Calculations on a surface Co atom (bonded to 9 Co, and to 2 C of the adsorbate; 0.2 Å above the adsorbate-free surface's top heavy atom) beside the adsorbed product of the step ZnEt* → Zn* + Et* (earlier: ZnEt2 dissociates at its bond to Et) on pristine Co(0001) (coverage 1.19 per nm²) with PBEsol ΔSCF on r2SCAN+rVV10 geometries (remark: its lab check passed, but had no case like this; the product may have lower forms; about the mean of a spin-split line) yield a Co 2p3/2 BE shift from the substrate signal of -0.14 eV. With PBEsol ΔSCF on r2SCAN+rVV10 geometries, we obtain for a surface Co atom (bonded to 7 Si, and to W of the adsorbate; 0.3 Å below the adsorbate-free surface's top heavy atom) beside reacted WCl6 (split into Cl5W (on Co and Si) and Cl (on Si)) on clean CoSi2(111) surface with Si–Co–Si trilayer termination (coverage 0.91 per nm²) (remark: its lab check passed, but had no case like this; other products may be lower) a Co 2p3/2 BE shift from the substrate signal of 0.28 eV.